Computed values

| Crystal | System | Theory | Remark | Result |
|---|---|---|---|---|
| pristine monoclinic ZrO2(-111) | C atom (bonded to O and W, and to O of the surface) of intact adsorbed W(CO)6, θ = 0.75 nm⁻² | HSE06 ΔSCF on r²SCAN+rVV10 geometries | its lab check passed, but had no case like this; less sure, as electrons probably drifted into a level that the hole pulls down | C 1s binding energy (referenced to the vacuum level of the adsorbate-free surface, calibrated to one measured line) 292.38 eV |
| clean Cu2O(111) surface | C atom (in CH3; bonded to 3 H, and to O of the surface) of reacted AlMe2Cl (split into CH3AlCl (on Cu and O) and CH3O (with O from the slab, with no bond to the surface)), θ = 0.81 nm⁻² | PBEsol ΔSCF on r²SCAN+rVV10 geometries | its lab check passed, but had no case like this; another termination may be more stable; the surface is metastable, as it has a lower form; other products may be lower; less sure, as electrons probably drifted into a level that the hole pulls down | C 1s binding energy (referenced to the vacuum level of the adsorbate-free surface, calibrated to one measured line) 291.60 eV |
| silanol-terminated SiO2 (α-cristobalite, (101) face) with 4.9 single ≡Si–OH sites per nm² | C atom (in C5H14OSbSiTe; bonded to 3 H and Si; one of 3 alike) of the adsorbed product of the step O-Sb(OEt)2* + Te(SiMe3)2 → O-Sb(OEt)(Te(SiMe3))* + SiMe3(OEt) (earlier: Sb(OEt)3 binds at O-H and loses OEt as EtOH), θ = 0.61 nm⁻² | HSE06 ΔSCF on r²SCAN+rVV10 geometries | its lab check passed, but had no case like this; the product may have lower forms; less sure, as electrons probably drifted into a level that the hole pulls down | C 1s binding energy (referenced to the vacuum level of the adsorbate-free surface, calibrated to one measured line) 289.77 eV |
| adsorbate-free Cu(111) | C atom (bonded to 3 H and As; one of 3 alike) of intact adsorbed AsMe3, θ = 1.14 nm⁻² | PBEsol ΔSCF on r²SCAN+rVV10 geometries | its lab check passed, but had no case like this; the hole is probably overscreened in this small cell | binding energy of the C 1s photoemission line (zero at the Fermi level, calibrated using one measured line) 284.67 eV |
| pristine (010) facet of Pnma NiSi (smallest lattice constant b) | C atom (bonded to H, 2 C and Ru; one of 5 alike) of intact adsorbed RuCp2, θ = 0.89 nm⁻² | RPBE ΔSCF on r²SCAN+rVV10 geometries | its lab check passed, but had no case like this; the thin slab distorts; the surface is metastable, as it has a lower form; partly dissociated, with a bond stretched by over 18% | binding energy of the C 1s photoemission line (zero at the Fermi level, calibrated using one measured line) 284.88 eV |
| amorphous Al2O3 with 7.2 OH groups/nm² | C atom (in C12H31MoN4; bonded to 3 H and C; one of 6 alike) of reacted Mo(NtBu)2(NMe2)2 (turned into C12H31MoN4 (with H from the slab, on O)), θ = 0.45 nm⁻² | HSE06 ΔSCF on r²SCAN+rVV10 geometries | its lab check passed, but had no case like this; one small patch, and a learned potential made the glass; the surface is metastable, as it has a lower form; other products may be lower | C 1s binding energy (referenced to the vacuum level of the adsorbate-free surface, calibrated to one measured line) 290.45 eV |
| (001)-oriented monoclinic HfO2 after surface hydroxylation (7.6 × 10¹⁴ OH/cm² in bridging sites) | C atom (in C4HF6; bonded to 2 C and F) of reacted hexafluorobutadiene (turned into C4HF6 (with H from the slab, on Hf and O)), θ = 0.95 nm⁻² | r²SCAN ΔSCF on r²SCAN+rVV10 geometries | its lab check passed, but had no case like this; other products may be lower | C 1s binding energy (referenced to the vacuum level of the adsorbate-free surface, calibrated to one measured line) 293.18 eV |
| bare W(110) | C atom (bonded to 3 H and N; C-N 1.44 Å; one of 4 alike) of intact adsorbed Sn(NMe2)4, coverage 0.88 per nm² | PBEsol ΔSCF on r²SCAN+rVV10 geometries | its lab check passed, but had no case like this; at best metastable, as a reacted form is lower | binding energy of the C 1s photoemission line (zero at the Fermi level, calibrated using one measured line) 285.03 eV |
| Si0.5Ge0.5(100)-p(2×2) (clean, asymmetric-dimer model) | C atom (bonded to 3 H and N; one of 2 alike) of intact adsorbed SiMe3(NMe2), θ = 0.82 nm⁻² | PBEsol ΔSCF on r²SCAN+rVV10 geometries | its lab check passed, but had no case like this; one random arrangement of the alloy | C 1s binding energy (referenced to the vacuum level of the adsorbate-free surface, calibrated to one measured line) 290.92 eV |
| uncovered (111) face of CoSi2 with a terminal silicon–cobalt–silicon trilayer | C atom (bonded to H and 2 C; one of 4 alike) of intact adsorbed HfCp(NMe2)3, θ = 0.91 nm⁻² | RPBE ΔSCF on r²SCAN+rVV10 geometries | its lab check passed, but had no case like this; partly dissociated, with a bond stretched by over 18%; the hole is probably overscreened in this small cell; a charge-transfer final state, so the main line may lie higher | binding energy of the C 1s photoemission line (zero at the Fermi level, calibrated using one measured line) 284.01 eV |
| distorted cubic TaN(100) without adsorbates | C atom (bonded to O and Co; one of 2 alike) of intact adsorbed dicobalt hexacarbonyl tert-butylacetylene, θ = 0.65 nm⁻² | RPBE ΔSCF on r²SCAN+rVV10 geometries | its lab check passed, but had no case like this; the thin slab distorts; the surface is metastable, as it has a lower form; a lower magnetic state wasn't used; partly dissociated, with a bond stretched by over 18%; the slab is probably too thin, so it may be 0.4 eV off | binding energy of the C 1s photoemission line (zero at the Fermi level, calibrated using one measured line) 285.95 eV |
| amorphous Ta2O5 with 4.7 OH per nm² | C atom (bonded to 3 H and N; one of 2 alike) of intact adsorbed SiMe3(NMe2), coverage 0.79 per nm² | HSE06 ΔSCF on r²SCAN+rVV10 geometries | its lab check passed, but had no case like this; one small patch, and a learned potential made the glass; the surface is metastable, as it has a lower form; at best metastable, as a reacted form is lower | C 1s binding energy (referenced to the vacuum level of the adsorbate-free surface, calibrated to one measured line) 289.84 eV |
| β-Si3N4(10-10) (4.5 NH2/nm², 4.5 NH/nm²) | C atom (in C5H7O2, which has no bond to the surface; bonded to O and 2 C; one of 2 alike) of reacted acetylacetone (enol) (split into C5H7O2 (with no bond to the surface) and H (on N)), θ = 0.76 nm⁻² | HSE06 ΔSCF on r²SCAN+rVV10 geometries | its lab check passed, but had no case like this; other products may be lower | C 1s binding energy (referenced to the vacuum level of the adsorbate-free surface, calibrated to one measured line) 290.97 eV |
| OH-terminated β-Ga2O3(010) with 5.8 terminal and 5.8 bridging hydroxyls per nm² | C atom (in C4H12N2Sn; bonded to 3 H and N; one of 4 alike) of the adsorbed product of the step O-H* + O-Sn(NMe2)3* → (O)2Sn(NMe2)2* + HNMe2 (earlier: Sn(NMe2)4 binds at O-H and loses NMe2 as HNMe2), θ = 0.73 nm⁻² | r²SCAN ΔSCF on r²SCAN+rVV10 geometries | its lab check passed, but had no case like this; the product may have lower forms | C 1s binding energy (referenced to the vacuum level of the adsorbate-free surface, calibrated to one measured line) 289.97 eV |
| adsorbate-free Pt(111) | C atom (in C4H10AlO; bonded to 3 H and Al) of the adsorbed product of the step AlMe2(OiPr) → AlMe(OiPr)* + Me*, θ = 0.94 nm⁻² | r²SCAN ΔSCF on r²SCAN+rVV10 geometries | its lab check passed, but had no case like this; the program warned about the relaxation's electronic state; the product may have lower forms | binding energy of the C 1s photoemission line (zero at the Fermi level, calibrated using one measured line) 282.88 eV |
| hydroxyl-covered anatase TiO2(001) with a terminal OH density of 4.7 × 10¹⁴ cm⁻² | C atom (in CH3O; bonded to 3 H and O) of the adsorbed product of the step OH* + MeOH → OMe* + H2O, θ = 0.78 nm⁻² | PBEsol ΔSCF on r²SCAN+rVV10 geometries | the real surface's full reconstruction is left out; the product may have lower forms | C 1s binding energy (referenced to the vacuum level of the adsorbate-free surface, calibrated to one measured line) 291.57 eV |
| adsorbate-free Al(111) | C atom (in C2H6Al; bonded to 3 H and Al; one of 2 alike) of the adsorbed product of the step AlMe3 → AlMe2* + Me*, θ = 0.91 nm⁻² | RPBE ΔSCF on r²SCAN+rVV10 geometries | its lab check passed, but had no case like this; the product may have lower forms | binding energy of the C 1s photoemission line (zero at the Fermi level, calibrated using one measured line) 283.38 eV |
| clean (100) surface of germanium with p(2×2) ordering of buckled dimers | C atom (in C2H6N; bonded to 3 H and N; one of 2 alike) of the adsorbed product of the step Zr(NMe2)4 → Zr(NMe2)3* + NMe2*, θ = 0.78 nm⁻² | HSE06 ΔSCF on r²SCAN+rVV10 geometries | its lab check passed, but had no case like this; the product may have lower forms | C 1s binding energy (referenced to the vacuum level of the adsorbate-free surface, calibrated to one measured line) 289.98 eV |
| hydroxylated bixbyite Y2O3(111) substrate with 3.1 × 10¹⁴ bridging OH groups/cm² | C atom (in C2F3O2; bonded to 3 F and C) of the adsorbed product of the step OH* + CF3COOH → O2CCF3* + H2O, θ = 0.52 nm⁻² | HSE06 ΔSCF on r²SCAN+rVV10 geometries | its lab check passed, but had no case like this; the product may have lower forms; less sure, as electrons probably drifted into a level that the hole pulls down | C 1s binding energy (referenced to the vacuum level of the adsorbate-free surface, calibrated to one measured line) 297.46 eV |
| adsorbate-free Co(0001) | C atom (in C5H16NSi2; bonded to 3 H and Si; one of 5 alike) of reacted SiMe3(NHSiMe3) (split into C5H16NSi2 (on Co) and CH3 (on Co)), θ = 0.68 nm⁻² | PBEsol ΔSCF on r²SCAN+rVV10 geometries | its lab check passed, but had no case like this; other products may be lower | binding energy of the C 1s photoemission line (zero at the Fermi level, calibrated using one measured line) 283.72 eV |
| H_fcc/Ru(0001) at θ_H = 1 | C atom (in a molecule with no bond to the surface; bonded to H, O and 2 C) of intact adsorbed AlMe2(OiPr), θ = 0.99 nm⁻² | PBEsol ΔSCF on r²SCAN+rVV10 geometries | its lab check passed, but had no case like this; at best metastable, as a reacted form is lower | binding energy of the C 1s photoemission line (zero at the Fermi level, calibrated using one measured line) 285.29 eV |
| clean GaAs(110) surface | C atom (bonded to H, 2 C and Mg; one of 7 alike) of intact adsorbed MgCp2, θ = 0.74 nm⁻² | PBEsol ΔSCF on r²SCAN+rVV10 geometries | its lab check passed, but had no case like this; partly dissociated, with a bond stretched by over 18% | C 1s binding energy (referenced to the vacuum level of the adsorbate-free surface, calibrated to one measured line) 289.02 eV |
| Mo(110) surface with a 1/2 ML (2×1) oxygen overlayer in threefold sites | C atom (in C4H10N; bonded to 2 H, N and C; one of 2 alike) of reacted Hf(NEt2)4 (split into C12H30HfN3 (on O) and C4H10N (on Mo)), θ = 0.55 nm⁻² | RPBE ΔSCF on r²SCAN+rVV10 geometries | its lab check passed, but had no case like this; other products may be lower | binding energy of the C 1s photoemission line (zero at the Fermi level, calibrated using one measured line) 285.16 eV |
| 4H-SiC(000-1), with one H on each top C atom | surface C atom (bonded to 3 Si, and to O of the adsorbate; level with the adsorbate-free surface's top heavy atom) beside reacted O2 (turned into HO2 (with H from the slab, on C)), coverage 1.02 per nm² | r²SCAN ΔSCF on r²SCAN+rVV10 geometries | other products may be lower | C 1s binding energy (referenced to the vacuum level of the adsorbate-free surface, calibrated to one measured line) 287.73 eV; C 1s core-level shift with respect to the substrate line 1.84 eV; ΔBE_initial(C 1s) vs. substrate peak 1.57 eV; final-state contribution to the C 1s core-level shift relative to the substrate peak 0.27 eV |
| bare 2×2 adatom–rest-atom reconstructed (111) face of Si | C atom (in C2H5S; bonded to 3 H and C) of reacted EtSH (split into C2H5S (on Si) and H (on Si)), θ = 0.65 nm⁻² | PBEsol ΔSCF on r²SCAN+rVV10 geometries | its lab check passed, but had no case like this; the real surface's full reconstruction is left out; other products may be lower | C 1s binding energy (referenced to the vacuum level of the adsorbate-free surface, calibrated to one measured line) 289.45 eV |
| fully H-terminated diamond(111), one H per top-layer C | C atom (in C2H5Zn; bonded to 2 H, C and Zn) of the adsorbed product of the step C-H* + ZnEt2 → C-ZnEt* + C2H6, θ = 1.14 nm⁻² | r²SCAN ΔSCF on r²SCAN+rVV10 geometries | its lab check passed, but had no case like this; the product may have lower forms | C 1s binding energy (referenced to the vacuum level of the adsorbate-free surface, calibrated to one measured line) 287.91 eV; C 1s core-level shift with respect to the substrate line -0.29 eV; ΔBE_initial(C 1s) vs. substrate peak -0.85 eV; final-state contribution to the C 1s core-level shift relative to the substrate peak 0.56 eV |
| AlN(10-10), with one F on each top Al and one H on each top N | C atom (bonded to 3 H and N; one of 8 alike) of intact adsorbed Hf(NMe2)4, θ = 1.08 nm⁻² | r²SCAN ΔSCF on r²SCAN+rVV10 geometries | its lab check passed, but had no case like this | C 1s binding energy (referenced to the vacuum level of the adsorbate-free surface, calibrated to one measured line) 291.37 eV |
| amorphous InGaZnO4 with 6.9 OH groups/nm² | C atom (bonded to 2 H, C and In) of intact adsorbed (3-dimethylaminopropyl)dimethylindium, θ = 0.86 nm⁻² | r²SCAN ΔSCF on r²SCAN+rVV10 geometries | its lab check passed, but had no case like this; one small patch, and a learned potential made the glass; the surface is metastable, as it has a lower form; partly dissociated, with a bond stretched by over 18%; a bond of the surface opens | C 1s binding energy (referenced to the vacuum level of the adsorbate-free surface, calibrated to one measured line) 288.27 eV |
| bare hexagonal La2O3(0001) | C atom (bonded to 3 H and Si; one of 6 alike) of intact adsorbed SiMe3(NHSiMe3), coverage 0.83 per nm² | r²SCAN ΔSCF on r²SCAN+rVV10 geometries | its lab check passed, but had no case like this; a little less sure, as it converged slowly | C 1s binding energy (referenced to the vacuum level of the adsorbate-free surface, calibrated to one measured line) 289.15 eV |
| hydroxylated wurtzite ZnO(0001), with 5.6 bridging OH per nm² | C atom (bonded to O and Mo; one of 5 alike) of intact adsorbed Mo(CO)6, coverage 0.92 per nm² | PBEsol ΔSCF on r²SCAN+rVV10 geometries | its lab check passed, but had no case like this; the slab has an unscreened polarization field; the slab's own field lowers the top's lines by roughly 0.2 eV against the substrate's; a bond of the surface opens | C 1s binding energy (referenced to the vacuum level of the adsorbate-free surface, calibrated to one measured line) 289.74 eV |
| adsorbate-free Rh(111) | C atom (bonded to H, 2 C and Pt) of intact adsorbed Pt(MeCp)Me3, θ = 1.01 nm⁻² | RPBE ΔSCF on r²SCAN+rVV10 geometries | its lab check passed, but had no case like this; partly dissociated, with a bond stretched by over 18% | binding energy of the C 1s photoemission line (zero at the Fermi level, calibrated using one measured line) 283.48 eV |